InGeO₃ (No. 162) / r2SCAN+rVV10 / ρ: 5.40 g/cm3 / energy relative to competing phases: 118 meV atom⁻¹ / E_coh per atom: 4.73 eV/atom
Bi₁₃O₂₀ (No. 197) / r2SCAN meta-GGA / ρ: 9.17 g/cm3 / energy relative to competing phases: 24 meV atom⁻¹ / E_coh per atom: 3.87 eV/atom
pyrite-type OsTe₂ / r2SCAN meta-GGA / ρ: 11.07 g/cm3 / energy relative to competing phases: 15 meV atom⁻¹ / E_coh per atom: 4.35 eV/atom / density of states at the Fermi level: 0.02 per eV per atom
Pd₁₆C (No. 229) / r2SCAN meta-GGA / ρ: 11.52 g/cm3 / E_coh per atom: 4.27 eV/atom / density of states at the Fermi level: 1.256 per eV per atom
OsNb₂B₂ (No. 128) / r2SCAN meta-GGA / ρ: 11.06 g/cm3 / energy relative to competing phases: 24 meV atom⁻¹ / E_coh per atom: 7.34 eV/atom / density of states at the Fermi level: 0.45 per eV per atom
chalcopyrite CaGeN₂ / r2SCAN meta-GGA / ρ: 4.45 g/cm3 / energy relative to competing phases: 7 meV atom⁻¹ / E_coh per atom: 4.68 eV/atom
altaite (PbTe) / r2SCAN+rVV10 / ρ: 8.10 g/cm3 / energy relative to competing phases: -239 meV atom⁻¹ / E_coh per atom: 3.27 eV/atom; vs observed: density = 8.1 g/cm³, cohesive energy = 465 kJ/mol (heats of formation)
Zn₃Pt₂Sm (No. 191) / r2SCAN meta-GGA / ρ: 11.74 g/cm3 / energy relative to competing phases: -4 meV atom⁻¹ / density of states at the Fermi level: 0.40 per eV per atom
CaPdSn (Pnma) / r2SCAN meta-GGA / ρ: 6.48 g/cm3 / energy relative to competing phases: -43 meV atom⁻¹ / E_coh per atom: 3.98 eV/atom / density of states at the Fermi level: 0.38 per eV per atom
Fe₂Y₃Ge₇ (No. 12) / r2SCAN meta-GGA / ρ: 6.58 g/cm3 / energy relative to competing phases: 57 meV atom⁻¹ / E_coh per atom: 4.55 eV/atom / density of states at the Fermi level: 0.44 per eV per atom
Au₅V (No. 12) / r2SCAN meta-GGA / ρ: 16.66 g/cm3 / energy relative to competing phases: 44 meV atom⁻¹ / E_coh per atom: 3.68 eV/atom / density of states at the Fermi level: 0.42 per eV per atom
Y3ThBi4 (Cmmm) / r2SCAN+rVV10 / ρ: 8.69 g/cm3 / energy relative to competing phases: 1 meV atom⁻¹ / E_coh per atom: 4.73 eV/atom / density of states at the Fermi level: 0.29 per eV per atom